Relaxed structures from a DFT study of Sr on Hf's site next to interstitial Cu in HfO2 (P21/c)

They can include metastable forms and reference structures, such as a clean host or a free molecule. Learned potentials proposed many of the starting structures, and made any amorphous part.

A periodic cell (CuHf47O96Sr, charge +1), relaxed in r2SCAN:
145
Lattice="-4.2421 10.3633 -5.2226 4.2421 10.3633 5.2226 11.0983 -5.1817 -5.2226" pbc="T T T"
Hf 7.681 7.654 -8.935
O 6.148 6.466 -7.893
Cu 8.964 5.252 -7.841
O 6.605 3.96 -7.71
O 6.678 9.107 -7.731
O 8.221 1.707 -7.095
O 8.496 6.834 -7.051
O 3.339 6.942 -7.001
Hf 5.051 2.773 -6.76
Hf 0.022 7.962 -6.799
Hf 5.047 8.019 -6.751
Hf 7.274 0.188 -6.319
Hf 2.201 5.388 -6.318
Hf 7.284 10.592 -6.297
O 8.905 4.555 -6.16
Hf 7.016 5.415 -6.16
O 3.968 9.576 -6.084
O 9.046 -0.837 -6.042
O 3.945 4.341 -6.037
O 8.996 9.446 -6.044
O -1.134 9.497 -6.042
O 0.636 6.51 -5.369
O 10.842 6.557 -5.355
O 0.67 11.682 -5.37
O 10.904 -3.858 -5.292
O 5.727 1.342 -5.335
O 5.604 6.582 -5.253
O 5.714 11.724 -5.32
O 10.847 11.687 -5.331
O 11.004 1.175 -5.151
O 1.236 8.973 -5.228
O 6.187 3.858 -5.08
O 6.227 9.042 -5.111
O 8.042 0.857 -4.41
O 2.917 5.986 -4.395
O 7.967 6.07 -4.389
O 2.913 11.195 -4.417
O 8.011 11.214 -4.417
Hf -0.167 10.124 -4.27
O -2.117 11.214 -4.277
Hf 9.77 -0.185 -4.134
Hf 4.597 4.946 -4.068
Hf 9.783 5.033 -4.141
Hf 9.731 10.125 -4.143
Hf 4.657 10.157 -4.124
Hf 9.743 15.329 -4.128
Hf 6.887 2.381 -3.713
Hf 12.002 2.375 -3.686
Hf 1.809 7.532 -3.702
Hf 6.828 7.591 -3.651
Hf 12.007 7.572 -3.709
Hf 1.804 12.747 -3.694
Hf 6.847 12.74 -3.699
Hf 11.896 12.695 -3.7
O 8.625 3.467 -3.523
O 3.565 8.579 -3.464
O -1.742 8.887 -3.485
O 8.608 -1.748 -3.439
O 3.466 3.413 -3.399
O 8.575 8.626 -3.415
O -1.644 13.819 -3.417
O 3.51 13.799 -3.437
O 8.567 13.815 -3.436
O 0.364 6.295 -2.788
O 10.251 11.615 -2.783
O 5.316 16.799 -2.751
O 5.314 1.261 -2.738
O 10.395 1.265 -2.673
O 5.289 6.417 -2.68
O 10.41 6.447 -2.744
O 0.859 9.19 -2.674
O 0.174 11.63 -2.745
O 5.277 11.614 -2.71
O 5.82 -1.238 -2.552
O 0.695 3.85 -2.469
O 5.79 3.914 -2.492
O 10.896 3.94 -2.48
O 5.802 9.121 -2.475
O 10.895 9.106 -2.521
O 0.701 14.3 -2.493
O 5.788 14.292 -2.494
O 12.731 1.718 -1.79
O 7.621 1.777 -1.823
O 2.523 6.93 -1.776
O 7.589 6.934 -1.763
O 12.721 6.915 -1.803
O 2.49 12.105 -1.795
O 7.56 12.118 -1.778
O 2.526 17.281 -1.811
O 2.495 1.699 -1.718
Hf -0.892 2.806 -1.514
Hf 4.233 2.792 -1.52
Hf 9.359 2.826 -1.532
Sr -0.866 7.857 -1.473
Hf 4.233 7.984 -1.502
Hf 9.32 7.992 -1.522
Hf -0.821 13.226 -1.524
Hf 4.224 13.166 -1.511
Hf 6.495 0.232 -1.165
Hf 1.325 0.155 -1.084
Hf 1.377 5.38 -1.077
Hf 6.441 5.389 -1.08
Hf 11.552 5.399 -1.094
Hf 1.33 10.556 -1.099
Hf 6.424 10.581 -1.065
Hf 1.357 15.796 -1.078
O 3.085 4.309 -0.806
O 8.179 4.337 -0.841
O 13.276 4.325 -0.808
O 3.063 9.514 -0.822
O 8.168 9.533 -0.83
O 3.054 14.687 -0.818
O 4.888 6.514 -0.093
O 9.982 6.509 -0.13
O 4.857 11.704 -0.089
O 0.245 3.819 0.097
O 5.379 3.824 0.115
O 10.478 3.851 0.114
O 5.357 9.03 0.127
O 10.451 9.006 0.097
O 0.259 14.238 0.101
O 5.371 14.194 0.123
O 0.225 19.398 0.115
O 0.296 9.147 0.217
O 7.176 6.017 0.828
O 12.289 6.049 0.814
O 2.182 6.095 0.817
O 7.159 11.207 0.848
O 2.087 11.264 0.798
O 2.124 16.508 0.807
Hf 3.816 4.975 1.095
Hf 8.909 4.968 1.076
Hf 3.778 10.15 1.091
Hf 8.898 10.153 1.077
Hf 3.823 15.317 1.084
Hf 6.015 7.55 1.52
Hf 11.116 7.563 1.501
Hf 5.975 12.716 1.557
O 2.632 8.644 1.818
O 7.749 8.614 1.766
O 2.614 13.842 1.811
O 4.456 6.439 2.523
O 4.426 11.581 2.535
O 4.953 9.096 2.743
Hf 3.348 7.987 3.701

A periodic cell (CuHf47O96Sr, net moment 1 μB), relaxed in r2SCAN:
145
Lattice="-4.2421 10.3633 -5.2226 4.2421 10.3633 5.2226 11.0983 -5.1817 -5.2226" pbc="T T T"
Hf 7.702 7.618 -8.93
O 6.143 6.463 -7.901
O 6.621 3.962 -7.709
O 6.673 9.115 -7.731
O 8.232 1.703 -7.097
O 3.343 6.94 -7.003
O 8.463 6.894 -7.016
Hf 5.07 2.78 -6.763
Hf 0.017 7.961 -6.799
Hf 5.061 8.014 -6.754
Hf 7.277 0.193 -6.322
Hf 2.203 5.389 -6.316
Hf 7.288 10.595 -6.299
Hf 7.073 5.422 -6.157
O 8.916 4.54 -6.06
O -1.12 9.523 -6.099
O 3.962 9.564 -6.078
O 9.048 -0.841 -6.042
O 3.943 4.341 -6.039
O 9.011 9.486 -6.043
O 0.632 6.507 -5.369
O 0.668 11.685 -5.371
O 10.878 -3.858 -5.301
O 5.73 1.339 -5.333
O 5.62 6.581 -5.258
O 10.844 6.553 -5.35
O 5.714 11.72 -5.318
O 10.856 11.696 -5.332
O 11 1.177 -5.156
O 1.22 8.971 -5.226
O 6.192 3.856 -5.08
O 6.23 9.045 -5.11
O 8.047 0.858 -4.409
O 2.921 5.995 -4.398
O -2.124 11.233 -4.353
O 2.913 11.193 -4.415
O 8.011 11.219 -4.411
O 7.956 6.068 -4.337
Hf -0.216 10.115 -4.273
Hf 9.781 -0.193 -4.132
Hf 4.609 4.953 -4.08
Hf 9.764 5.011 -4.145
Hf 9.74 10.139 -4.138
Hf 4.655 10.156 -4.127
Hf 9.753 15.33 -4.126
Hf 6.888 2.377 -3.709
Hf 12.004 2.376 -3.685
Hf 1.798 7.537 -3.702
Hf 11.999 7.566 -3.71
Hf 1.787 12.738 -3.693
Hf 6.852 12.742 -3.696
Hf 11.947 12.709 -3.711
Hf 6.829 7.598 -3.648
O -1.703 8.8 -3.558
O 8.619 3.455 -3.481
O 3.561 8.578 -3.463
O 8.605 -1.747 -3.44
O 3.474 3.422 -3.411
O 8.579 8.633 -3.417
O -1.641 13.826 -3.419
O 3.506 13.79 -3.442
O 8.571 13.82 -3.432
O 0.361 6.291 -2.789
O 10.257 11.619 -2.776
O 5.313 1.259 -2.739
O 10.396 1.268 -2.673
O 5.288 6.421 -2.68
O 10.407 6.449 -2.739
O 0.864 9.197 -2.672
O 0.161 11.628 -2.747
O 5.282 11.615 -2.712
O 5.316 16.796 -2.749
O 5.819 -1.241 -2.552
Cu -2.119 10.405 -2.61
O 0.695 3.849 -2.471
O 5.792 3.918 -2.491
O 10.897 3.935 -2.473
O 5.798 9.126 -2.475
O 10.9 9.108 -2.519
O 0.696 14.291 -2.493
O 5.784 14.292 -2.494
O 2.499 1.717 -1.754
O 12.731 1.727 -1.788
O 7.615 1.767 -1.812
O 2.517 6.932 -1.775
O 12.718 6.912 -1.801
O 2.488 12.098 -1.799
O 7.565 12.124 -1.774
O 2.518 17.283 -1.802
O 7.58 6.952 -1.744
Hf -0.892 2.803 -1.512
Hf 4.233 2.795 -1.525
Hf 9.354 2.823 -1.526
Sr -0.865 7.876 -1.478
Hf 4.227 7.987 -1.503
Hf 9.325 7.99 -1.524
Hf -0.858 13.214 -1.521
Hf 4.221 13.162 -1.516
Hf 6.485 0.225 -1.155
Hf 1.338 0.181 -1.081
Hf 1.372 5.378 -1.075
Hf 6.439 5.393 -1.078
Hf 11.549 5.398 -1.094
Hf 1.321 10.556 -1.099
Hf 6.43 10.585 -1.068
Hf 1.348 15.78 -1.081
O 3.086 4.311 -0.81
O 8.176 4.341 -0.836
O 13.27 4.322 -0.808
O 3.063 9.516 -0.821
O 8.175 9.541 -0.836
O 3.056 14.681 -0.828
O 4.886 6.518 -0.093
O 9.977 6.507 -0.127
O 4.86 11.703 -0.093
O 0.252 3.811 0.103
O 5.378 3.826 0.115
O 10.474 3.85 0.119
O 5.359 9.031 0.125
O 10.453 9.003 0.097
O 0.252 14.233 0.104
O 5.371 14.195 0.118
O 0.224 19.405 0.109
O 0.312 9.14 0.224
O 7.166 6.008 0.838
O 12.286 6.044 0.815
O 2.18 6.094 0.817
O 7.161 11.203 0.845
O 2.09 11.264 0.799
O 2.109 16.456 0.805
Hf 3.814 4.97 1.099
Hf 8.903 4.964 1.08
Hf 8.9 10.149 1.075
Hf 3.78 10.151 1.091
Hf 3.819 15.31 1.083
Hf 6.009 7.552 1.523
Hf 11.118 7.559 1.503
Hf 5.982 12.72 1.551
O 7.757 8.597 1.748
O 2.637 8.644 1.817
O 2.617 13.829 1.807
O 4.453 6.435 2.522
O 4.428 11.584 2.53
O 4.955 9.096 2.74
Hf 3.355 7.994 3.705

A periodic cell (CuHf47O96Sr, charge -1), relaxed in r2SCAN:
145
Lattice="-4.2421 10.3633 -5.2226 4.2421 10.3633 5.2226 11.0983 -5.1817 -5.2226" pbc="T T T"
Hf 7.727 7.573 -8.894
Cu 8.597 4.746 -8.063
O 6.117 6.469 -7.91
O 6.677 3.974 -7.744
O 6.656 9.132 -7.734
O 8.228 1.7 -7.118
O 3.343 6.941 -7.003
O 8.393 7.041 -6.937
Hf 5.104 2.796 -6.768
Hf -0.005 7.978 -6.77
Hf 5.068 8.017 -6.755
Hf 2.216 10.583 -6.354
Hf 7.28 0.192 -6.326
Hf 2.204 5.395 -6.313
Hf 7.293 10.597 -6.305
Hf 7.178 5.5 -6.164
O -1.097 9.597 -6.157
O 9.054 -0.844 -6.052
O 8.947 4.566 -6.065
O 9.04 9.548 -6.066
O 3.947 9.556 -6.069
O 3.944 4.341 -6.049
O 0.626 6.504 -5.362
O 10.858 11.678 -5.355
O 10.866 -3.873 -5.308
O 5.731 1.339 -5.334
O 10.848 6.541 -5.339
O 5.635 6.597 -5.255
O 0.651 11.692 -5.349
O 5.715 11.723 -5.319
O 10.995 1.176 -5.168
O 1.191 8.988 -5.201
O 6.213 3.865 -5.104
O 6.233 9.058 -5.11
O 8.053 0.862 -4.423
O 2.927 6.007 -4.4
O -2.162 11.188 -4.356
O 2.918 11.199 -4.412
O 8.011 11.218 -4.405
O 7.966 6.067 -4.299
Hf 9.763 4.995 -4.162
Hf -0.299 10.125 -4.208
Hf 9.789 -0.204 -4.135
Hf 4.631 4.959 -4.108
Hf 9.743 10.134 -4.148
Hf 4.651 10.157 -4.132
Hf 9.766 15.337 -4.141
O -1.556 8.506 -3.787
Hf 11.987 12.64 -3.772
Hf 6.887 2.379 -3.717
Hf 12.001 2.375 -3.69
Hf 1.775 7.545 -3.703
Hf 11.998 7.557 -3.71
Hf 1.773 12.733 -3.691
Hf 6.868 12.745 -3.693
Hf 6.823 7.605 -3.646
O 8.619 3.443 -3.476
O 3.551 8.581 -3.46
O 3.513 13.779 -3.451
O 8.591 -1.741 -3.441
O 3.489 3.423 -3.427
O 8.583 8.629 -3.424
O -1.622 13.799 -3.447
O 8.596 13.819 -3.429
O 0.358 6.274 -2.788
O 10.254 11.602 -2.778
O 5.308 1.257 -2.735
O 10.395 1.271 -2.681
O 5.288 6.423 -2.681
O 10.406 6.442 -2.734
O 0.17 11.643 -2.732
O 5.302 11.615 -2.715
O 5.306 16.796 -2.738
O 0.855 9.204 -2.649
O 5.812 -1.245 -2.54
O 0.698 3.843 -2.47
O 5.801 3.923 -2.502
O 10.897 3.929 -2.474
O 5.796 9.129 -2.477
O 10.908 9.098 -2.519
O 0.696 14.282 -2.508
O 5.794 14.293 -2.497
O 12.721 1.748 -1.784
O 2.49 1.752 -1.755
O 7.605 1.76 -1.81
O 2.503 6.938 -1.767
O 12.716 6.909 -1.792
O 2.501 12.09 -1.8
O 7.584 12.135 -1.763
O 2.494 17.298 -1.769
O 7.574 6.964 -1.732
Hf -0.886 2.791 -1.506
Hf 4.24 2.797 -1.527
Hf 9.346 2.816 -1.528
Sr -0.872 7.885 -1.492
Hf 4.219 7.986 -1.507
Hf 9.331 7.984 -1.526
Hf -0.902 13.176 -1.526
Hf 4.23 13.152 -1.528
Hf 1.347 0.19 -1.097
Hf 1.367 5.369 -1.073
Hf 6.439 5.394 -1.08
Hf 11.545 5.393 -1.095
Hf 1.31 10.559 -1.1
Hf 6.444 10.587 -1.072
Hf 1.343 15.736 -1.103
O 3.078 14.677 -0.856
O 3.099 4.326 -0.823
O 8.181 4.348 -0.838
O 13.274 4.323 -0.817
O 3.068 9.521 -0.825
O 8.184 9.541 -0.837
O 4.885 6.518 -0.096
O 9.973 6.506 -0.122
O 4.871 11.699 -0.098
O 0.256 3.791 0.117
O 5.387 3.828 0.105
O 10.477 3.849 0.121
O 5.367 9.027 0.119
O 10.454 9.002 0.1
O 0.243 14.206 0.095
O 5.38 14.19 0.115
O 0.234 19.383 0.089
O 0.324 9.127 0.225
O 12.279 6.035 0.819
O 2.17 6.075 0.828
O 2.09 11.251 0.806
O 2.054 16.303 0.811
O 7.159 5.996 0.851
O 7.162 11.191 0.853
Hf 3.815 4.962 1.095
Hf 8.903 4.961 1.087
Hf 3.785 10.148 1.083
Hf 8.902 10.141 1.083
Hf 3.822 15.289 1.082
Hf 6.009 7.552 1.524
Hf 11.114 7.555 1.512
Hf 5.995 12.725 1.547
O 7.762 8.58 1.745
O 2.645 8.633 1.805
O 2.639 13.786 1.797
O 4.451 6.429 2.51
O 4.437 11.582 2.522
O 4.955 9.095 2.725
Hf 3.36 7.99 3.695
